{"formula": "Sn3TaS2Se6", "sg": "P2/m, No. 10", "xc": "r2SCAN+D3(BJ)+SOC", "electronic density of states near the Fermi level (within about 0.4 eV) [states/eV per atom]": 0.189}
{"formula": "BiPt6Mg", "sg": "P4/mmm, No. 123", "xc": "r2SCAN+D3(BJ)", "electronic density of states near the Fermi level (within about 0.4 eV) [states/eV per atom]": 0.492}